Crystal & Symmetry & Case & Functional & Remark & Result & expt. \\
\hline
In$_{3}$Ga$_{5}$N$_{8}$ & Pm, no. 6 & - & vdW-DF-C09 & - & electron effective mass 0.10 electron masses & - \\
Cd$_{2}$ZnS$_{2}$Se & I$\bar{4}$m2, no. 119 & biaxially strained by +0.5% in the (001) plane & DFT (LDA) & - & volume 23.4 Å³ per atom & - \\
ZrSi2O6 & C222 & +3% biaxial strain in the (001) plane & DFT-PBE & - & energy relative to the unstrained cell 9.165 meV/atom; mean in-plane stress, positive in tension 2.944 GPa & - \\
Li$_{6}$SiWTe$_{8}$ & P$\bar{4}$2m, no. 111 & biaxially strained by +1.6% in the (001) plane & DFT-PBE & - & volume 37.5 Å³ per atom & - \\
Mg$_{2}$SSe & Pmn2$_{1}$, no. 31 & - & DFT-PBEsol & - & density 2.734 g/cm³; mean distance to the nearest neighbour 2.476 Å; lattice constant a 4.116 Å; lattice constant b 7.156 Å; lattice constant c 6.584 Å; mean distance from the Mg site to its 4 nearest neighbours 2.509 Å & - \\
BaCaZr$_{2}$O$_{6}$ & Amm2, no. 38 & - & SevenNet-l3i5 (machine-learned potential) & - & volume 15.1 Å³ per atom & - \\
MgZnB$_{4}$C$_{4}$ & P2/m, no. 10 & - & SevenNet-0 (machine-learned potential) & - & volume 9.4 Å³ per atom & - \\
HfTiPt2S8 & C2/m & - & DFT-PBE & - & formation energy -0.80 eV per atom & - \\
Sr2HfRuO6 & C2/m & - & RPBE & - & magnetic moment 0.20 μB per atom & - \\
Li$_{2}$TaNbO$_{6}$ & R$\bar{3}$, no. 148 & biaxially strained by -1.5% in the (0001) plane & HSE06@PBE & - & computed smallest direct gap 4.918 eV & - \\
zincblende GaN & F$\bar{4}$3m, no. 216 & - & PET-MAD-S 1.6 (machine-learned potential) & - & formation energy -0.67 eV per atom & GaN (P63mc): formation enthalpy -37.7 kcal/mol, or -0.817 eV/atom (N2 equilibrium pressure) \\
W$_{2}$Mo$_{2}$Se$_{3}$Te$_{5}$ & P3m1, no. 156 & biaxially strained by -0.8% in the (0001) plane & DFT (LDA) & - & electron effective mass 0.70 electron masses & - \\
GaVS$_{2}$Se$_{2}$ & Pm, no. 6 & [001]–[010] shear strain: +2.4% & PBE+D3(BJ) & doubtful & largest spin moment on one atom 0.335 μB & - \\
cubic CsPbBr$_{3}$ & - & - & GW (G0W0 from PBEsol) & - & computed band gap 2.60 eV & - \\
Li$_{2}$Ag & P6/mmm, no. 191 & - & DFT-PBEsol & - & density of states within about 0.2 eV of the Fermi level 0.342 states/eV per atom; mean Fermi velocity 7.846 10⁵ m/s; shear modulus (Hill average) 14.99 GPa; Young's modulus (Hill average) 39.67 GPa; elastic constant C11 53.69 GPa; elastic constant C12 26.27 GPa & - \\
Cs$_{4}$Au$_{6}$S$_{5}$ & P31m, no. 157 & [11$\bar{2}$0] axis strained uniaxially by -1% & HSE06@PBE & - & computed smallest direct gap 3.156 eV & - \\
Ni$_{3}$Pd & Fm$\bar{3}$m, no. 225 & pressure: 2 GPa & DFT-PBE & - & lattice constant a 5.782 Å; density 9.705 g/cm³; mean distance to the nearest neighbour 2.504 Å; shortest distance from Pd to its first shell of neighbours 2.504 Å; longest distance from Pd to its first shell of neighbours 2.504 Å; change in volume -1.093 % & - \\
PbMgSeTe & P3m1, no. 156 & - & GLLB-SC & - & hole mass (harmonic mean over directions) 0.542 m_e & - \\
NiPt & R$\bar{3}$m, no. 166 & - & DFT-PBEsol & - & volume 13.0 Å³ per atom & - \\
PtSTe & P3m1, no. 156 & pressure: 1 GPa & PBE+D3(BJ) & - & volume 19.8 Å³ per atom & - \\
BaAg$_{2}$TiSe$_{4}$ & I222, no. 23 & biaxially strained by +1% in the (001) plane & PET-MAD-S 1.6 (machine-learned potential) & - & volume 27.5 Å³ per atom & - \\
InGaAl4As6 & P3m1 & - & DFT-PBE & - & hole mass (harmonic mean over directions) 0.231 m_e & - \\
8H-SiC & - & under biaxial strain of +1.6% in the (10$\bar{1}$0) plane, other dimensions fixed & DFT-PBEsol & - & hole mass (harmonic mean over directions) 0.631 m_e; energy relative to the unstrained cell 8.939 meV/atom; mean in-plane stress, positive in tension 8.678 GPa & unstrained SiC (phase not stated): hole mass 1 m_e (mean value) \\
Hf$_{2}$ZrMoC$_{4}$ & C2/m, no. 12 & [100]–[010] shear strain: +1.5% & DFT-PBE & - & density of states within about 0.2 eV of the Fermi level 0.361 states/eV per atom; energy relative to the unstrained cell 1.753 meV/atom; shear stress 3.122 GPa & - \\